compound, space group, system, theory, calculated band gap [eV]
NbSe₆Zr₂, C2/m, -, HSE06+D3(BJ), 0.00
ZrIrGa2, Cmcm, "(001) surface, 12.8 Å film", HSE12s, 0.00
Ge₂LaPt, Cmcm, "(001) face, 11.0 Å slab", r²SCAN+SOC, 0.00
AuInTe2, I-42m, "(001) surface, 6.9 Å film", HSEsol, 2.24